Within HSE06 hybrid DFT, RbCdInCl6 (space group No. 149) is found to have a calculated smallest direct gap of 5.020 eV.
Within HSE06 hybrid DFT, the ordered SrSe0.8Te0.2(001) surface (space group No. 87) (12.6 Å slab) is found to have a calculated smallest direct gap of 3.023 eV.
Within HISS, ordered Sn0.5Ge0.5Se0.5Te0.5 (space group No. 160) is found to have a calculated smallest direct gap of 0.495 eV and a hole mass (harmonic mean over directions) of 0.073 m_e.
Within HSE06 hybrid DFT, the Sr3PbTe4(110) surface (space group No. 123) (16.4 Å slab) is found to have a calculated smallest direct gap of 1.962 eV.
AgCd2AlS4 (space group No. 121) was studied in HSE03, where its calculated smallest direct gap equals 2.295 eV.
Within HSE06 hybrid DFT, the K5AuCl4(110) surface (space group No. 12) (12.6 Å slab) is found to have a calculated smallest direct gap of 3.982 eV.
Within HISS, the (100) surface of CdZn2STe2 (space group I-4m2) (4.2 Å film) is found to have a calculated smallest direct gap of 2.776 eV.
Within HSE06 hybrid DFT, the (010) surface of Sc3InN4 (space group Pmmn) (11.3 Å film) is found to have a calculated smallest direct gap of 1.983 eV.
A thin film exposing the (001) face of BaCaSn (ca. 10 Å thick, outermost barium exchanged for magnesium) was studied in HSE06 hybrid DFT, where its calculated smallest direct gap equals 0.888 eV.
The (100) surface of Sn2Ge3C (space group Imm2) (3.9 Å film) was studied in DFT-LDA, where its calculated smallest direct gap equals 0.833 eV.
CaV2O6 (space group No. 15) was studied in MS-PBEl, where its calculated smallest direct gap equals 3.620 eV.
Within HSE06 hybrid DFT, the Ca2WO5(001) surface (space group No. 5) (16.1 Å slab) is found to have a calculated smallest direct gap of 5.229 eV.
Within r2SCAN+SOC, CsBi2F7 (space group Cmmm) is found to have a calculated smallest direct gap of 3.203 eV.
the KHBr2(100) surface (space group No. 140) (7.3 Å slab) was studied in HSE06 hybrid DFT, where its calculated smallest direct gap equals 5.811 eV.
A thin film exposing the (100) face of CsRbCaCl4 (~8 Å thick) was studied in HSE06 hybrid DFT, where its calculated smallest direct gap equals 5.742 eV.
Within HISS, the ordered BeSn0.5Si0.5P2(100) surface (space group No. 82) (5.2 Å slab) is found to have a calculated smallest direct gap of 1.200 eV.
Within TASK, SrCaMgP2 (space group No. 36) is found to have a calculated smallest direct gap of 2.403 eV.
Within HISS, the Mg3MoN4(110) surface (space group No. 12) (11.2 Å slab) is found to have a calculated smallest direct gap of 3.154 eV.
Within HSE12, CsC2N5 (space group No. 15) is found to have a calculated smallest direct gap of 5.982 eV.
The (001) surface of CaTl2Br4 (space group C2/m) (15.8 Å film) was studied in r2SCAN meta-GGA, where its calculated smallest direct gap equals 3.928 eV.
Within HSE03, Li2BaAs2 (space group No. 139) is found to have a calculated smallest direct gap of 0.914 eV.
Within HSE06 hybrid DFT, ordered AlP0.2As0.2Sb0.6 (space group No. 44) is found to have a calculated smallest direct gap of 1.565 eV.
Within HISS, the Li3CuCl4(11-20) surface (space group No. 160) (7.6 Å slab) is found to have a calculated smallest direct gap of 4.935 eV.
the SrYAuSe3(010) surface (space group No. 11) (8.2 Å slab) was studied in HSE12, where its calculated smallest direct gap equals 3.220 eV.